Calculated properties

We ran r²SCAN on an O atom (bonded to 1 In, 1 Ga and 1 Zn; 3.77 Å from the defect) at an O vacancy holding one H (charge -1; as H on metal; the missing O was bonded to 3 In; nearest metals In at 1.7 Å, In at 1.7 Å, In at 2.2 Å, Zn at 3.1 Å and Zn at 3.3 Å) in a-InGaZnO4 at a low density of 4.75 g/cm³ (remark: not checked against measurements; a learned potential made the glass; it may ionize in a larger cell; metals trap two of the electrons, and in HSE06 such forms are almost never as stable as charge +1; without the cell's charged background, about 0.2 eV higher per unit of positive charge; with the core hole its sign may differ) and found that its O 1s binding energy shift in the initial-state approximation, relative to the O mean in the pristine film is 0.08 eV and its initial-state O 1s core-level binding energy shift relative to the same atom in the defect-free structure is 0.19 eV.